[DFT-r2SCAN] Hf2TaB6 (No. 191): main component Vzz of the EFG tensor at Hf = 8.81 ×10²¹ V/m², EFG asymmetry (Hf) = 0.00, magnitude of e²qQ/h at the Hf site = 718 MHz, highest Hf NQR frequency = 154 MHz, main component Vzz of the EFG tensor at Ta = 13.0 ×10²¹ V/m², EFG asymmetry (Ta) = 0.00
[DFT-r2SCAN] Pd2Pt9Cu (No. 123): Pd 4d projected DOS at the Fermi level (states/eV per Pd atom) = 1.74, Pt 5d projected DOS at the Fermi level (states/eV per Pt atom) = 1.36, Cu 3d projected DOS at the Fermi level (states/eV per Cu atom) = 0.40